Simulation summary

formula  space group  case  experiment  method  remark  surface energy σ [J m-2]
CaCN₂  R3̄m, #166  (011̄2) surface plane  -  r2SCAN meta-GGA  -  0.5
molybdenum boride Mo₃B₂  P4/mbm, #127  (201) surface plane  -  r2SCAN meta-GGA  -  2.8
rubidium iron selenide RbFeSe₂  C2/c, #15  (130) surface plane  -  r2SCAN+rVV10  -  0.3
Mo₃Sb₂O₁₂  Pbcn, #60  (010) surface plane  -  r2SCAN meta-GGA  -  0.2
KLiBaSrH₆  F4̄3m, #216  (210) surface plane  -  r2SCAN meta-GGA  -  0.2
tetragonal Ta  P4₂/mnm, #136  (110) surface plane  Ta (bcc, Im-3m): mean surface energy 2.8 J/m²  r2SCAN meta-GGA  -  2.8
La₅NiBi₃ intermetallic  P6̄2m, #189  (202̄1) surface plane  -  r2SCAN meta-GGA  -  0.8
Zr₄V₂W₃Re₃ intermetallic  R3̄m, #166  (0001) surface plane  -  r2SCAN meta-GGA  -  3.0
SrCa(SO₄)₂  P1̄, #2  (11̄0) surface plane  -  r2SCAN meta-GGA  -  0.4
lanthanum silver antimonide La₆AgSb₅  Cmcm, #63  (010) surface plane  -  r2SCAN meta-GGA  -  0.5
Ni12Pt12Si22BAs  P1  (010) surface, no spin  -  r2SCAN meta-GGA  -  1.6
L12 ZrAl₃  Pm3̄m, #221  (111) surface plane  -  r2SCAN meta-GGA  -  1.1
Pd₂CuAg intermetallic  P4/mmm, #123  (102) surface plane  -  r2SCAN+rVV10  -  1.7
chalcopyrite ZnSnP₂  I4̄2d, #122  (102) surface plane  -  r2SCAN+rVV10  -  1.0
thallium titanium oxide Tl₄TiO₄  P4₂/n, #86  (123) surface plane  -  r2SCAN+rVV10  -  0.4
KLi₂Ti₄Si₈O₂₄  P1̄, #2  (001) surface plane  -  r2SCAN meta-GGA  -  0.0
SrPd₂Sn intermetallic  P6₃/mmc, #194  (0001) surface plane, another cut  -  r2SCAN meta-GGA  -  0.9
gold ruthenium telluride AuRuTe₄  P2/m, #10  (100) surface plane  -  r2SCAN+rVV10  -  0.6
barium cadmium oxide Ba₂Cd₃O₅  Immm, #71  (101) surface plane  -  r2SCAN meta-GGA  -  0.8
YZr₂ intermetallic  P6/mmm, #191  (0001) surface plane  -  r2SCAN meta-GGA  -  1.6
DyVO4  I41/amd  (310) surface  -  r2SCAN meta-GGA  -  0.8
defect chalcopyrite CdIn₂Te₄  I4̄, #82  (110) surface plane  -  r2SCAN+rVV10  -  0.5
Rh₂TiSn intermetallic  I4/mmm, #139  (111) surface plane  -  DFT (PBEsol)  -  1.9
silver zinc aluminum telluride AgZn₂AlTe₄  P4̄2m, #111  (101) surface plane  -  r2SCAN+rVV10  may be polar  0.5